Calculated properties

HSE06 gives Ge on Si's site next to Ge on Si's site in alpha-quartz SiO2 in P3221 (charge -1, spin 1/2, about C1 symmetry, nucleus: O with 1 Si at 1.60 Å and 1 Ge at 1.75 Å, 3.31 Å from the atom with the most spin) (remark: this charge is never the stable one) a smallest-magnitude principal value of the ¹⁷O hyperfine tensor of -39.2 MHz, a ¹⁷O principal hyperfine coupling constant (middle by magnitude) of -39.6 MHz, a ¹⁷O A-tensor eigenvalue of largest magnitude of -45.5 MHz and a core correction A1c to the ¹⁷O Fermi-contact hyperfine coupling of 0.41 MHz. HSE06 gives Ru on Hf's site in monoclinic HfO2 in P21/c (charge +2, spin 1, about C1 symmetry, nucleus: O with 1 Ru at 1.85 Å and 2 Hf at 2.25 to 2.26 Å, 1.85 Å from the atom with the most spin) a smallest-magnitude principal value of the ¹⁷O hyperfine tensor of -4.14 MHz, a ¹⁷O principal hyperfine coupling constant (middle by magnitude) of 6.88 MHz, a ¹⁷O A-tensor eigenvalue of largest magnitude of -34.1 MHz and a core correction A1c to the ¹⁷O Fermi-contact hyperfine coupling of 12.9 MHz.